At the B3LYP-D4/C-PCM with no outer waters level, the monocation [La(H2PO4)2(H2O)7]⁺ in water solution (tricapped trigonal prismatic, singlet, ligand bound by 2 phosphoryl O, protonated at phosphoryl O ×4; ligand, in any protonation state: phosphate) shows a shortest La–O(phosphoryl) bond length of 2.541 Å, a longest La–O_phosphoryl bond length of 2.567 Å, a shortest lanthanum–water bond length of 2.652 Å and a d_max(La–OH2) of 2.748 Å.